Calculated properties

Task: estimate the DFT-r2SCAN result for the N_{O} defect (site 1 of 3) in SiO2 (space group I4_1/amd) (doped with 3.12% nitrogen).
Answer: net μ_spin per cell 1 μ_B and highest spin moment of any atom 0.606 μ_B

Task: estimate the BLYP result for the Sn_{Al} defect (site 3 of 3) in Ca2Ag4Al5 (space group Fmmm) (on 1 of 15 sublattice sites) (remark: doubtful: it includes the strain energy of another functional's geometry).
Answer: substitution energy 0.69 eV

Task: estimate the DFT-HSE06 result for a (001) film of Co2Pt (about 11 Å thick, with Ni for the outermost Co).
Answer: average DOS within approximately ±0.2 eV of the Fermi level 0.308 states/eV per atom, degree of spin polarisation around EF -31.63 % and highest spin moment of any atom 2.240 μ_B

Task: estimate the PET-OMat-S (machine-learned potential) result for Zr6NiGe2 (space group P-62m).
Answer: cell volume per atom 19.7 Å³/atom

Q: What does DFT-HSE06 give for a neutral Al-on-S antisite (site 3 of 3) in Al2S3 (space group C2/m) (60-atom cell, Al-rich) (remark: doubtful: it includes the strain energy of another functional's geometry)?
A: The energy of formation is 2.25 eV.

Q: What does PET-OMat-S (machine-learned potential) give for InGa2NAs2 (space group Imm2)?
A: The Hill shear modulus is 37.95 GPa, the Young's modulus (Voigt–Reuss–Hill average) is 97.11 GPa, the ν (Hill average) is 0.280 and the estimated Vickers hardness (empirical correlation) is 5.730 GPa.

Q: What does DFT-HSE06 give for La4Y2O9 (space group P1)?
A: The unit cell dimension a is 3.857 angstrom, the lattice parameter b is 6.044 angstrom and the unit-cell parameter c is 10.10 angstrom.

Task: estimate the DFT-r2SCAN result for Sr5N2S2 (space group C2/m).
Answer: cell volume per atom 25.2 Å³/atom

Q: What does DFT-r2SCAN give for the Si_{Rh}^{0} defect in La2RhSi3 (space group P6/mmm) (supercell of 24 atoms)?
A: The mean radial displacement of the defect's first coordination shell (positive outward) is 0.056 angstrom and the greatest distance moved by any host atom is 0.056 angstrom.

Q: What does DFT-r2SCAN give for Sc4CSeS2 (space group I4/mmm)?
A: The calculated VBM–CBM gap is 0.00 eV.

Q: What does BLYP give for the (110) surface of Mg5Sn2 (space group Ibam) (13.1 Å film)?
A: The E_vac − EF is 3.22 eV.

Task: estimate the DFT-HSE06 result for La2IrAg (space group R-3m).
Answer: calculated VBM–CBM gap 0.00 eV

Task: estimate the optB88-vdW result for Ge substituting for Sb (site 2 of 3) in Al2AsSb (space group Cm) (1 in 8).
Answer: average DOS within approximately ±0.4 eV of the Fermi level 0.322 states/eV per atom

Q: What does PET-OMat-S (machine-learned potential) give for the Hf_{Zr} defect in Zr2PdAl3 (space group R-3m) (on 1 of 8 sublattice sites)?
A: The substitution energy is 0.22 eV.

Q: What does DFT-PBEsol give for the (101) Mg5Y surface (space group P4/mmm) (13.3 Å thick film)?
A: The average DOS within approximately ±0.2 eV of the Fermi level is 0.761 states/eV per atom.

Q: What does r2SCAN+SOC give for the (110) AgCu6 surface (space group Immm) (10.5 Å thick film)?
A: The E_vac − EF is 4.71 eV.

Q: What does DFT-r2SCAN give for Ga2Al3BSb2As4 (space group Cm)?
A: The crystal density is 4.608 g/cc, the nearest-neighbor distance averaged over all atoms is 2.381 angstrom, the unit cell dimension a is 20.99 angstrom, the lattice parameter b is 4.032 angstrom, the unit-cell parameter c is 6.984 angstrom and the angle between the a and c axes of the conventional cell is 109.2 °.

Q: What does PET-OMat-S (machine-learned potential) give for V5Se2S2 (space group C2/m)?
A: The lowest q = 0 optical phonon frequency ν_opt (minus sign if imaginary) is 121.1 cm^-1.

Task: estimate the optB88-vdW result for a sheet of WSTe (space group Imm2) (thickness 1 layer).
Answer: EA 3.81 eV

Task: estimate the PET-OMat-S+D3(BJ) (machine-learned potential) result for the Cr_{In} defect in tetragonal AgInSe2 (on 1 of 8 sublattice sites).
Answer: substitution energy 1.05 eV

Task: estimate the DFT-r2SCAN result for the Si_{C} defect in Hf4GeC2P (space group P-6m2) (on 1 of 8 sublattice sites).
Answer: unit cell dimension a 3.408 angstrom, unit-cell parameter c 12.71 angstrom, mean dopant–neighbour distance over the 6 closest atoms 2.476 angstrom and relative change in volume per atom 2.955 %

Task: estimate the DFT-PBEsol result for N substituting for O (next to 2 V and 1 W) in WVO4 (space group I41md) (12.5% N).
Answer: average DOS within approximately ±0.4 eV of the Fermi level 0.395 states/eV per atom

Task: estimate the DFT-PBEsol result for the Vac_{Te}^{0} defect (next to 6 Pb) in Pb3SnSe2Te2 (space group R3m) (32-atom host supercell, chemical potentials taken from the elemental phases).
Answer: energy of formation 2.01 eV

Task: estimate the DFT-PBEsol result for the Sn_{Mg} defect in MgAlB4 (space group P6/mmm) (on 1 of 4 sublattice sites) (remark: doubtful).
Answer: substitution energy 2.72 eV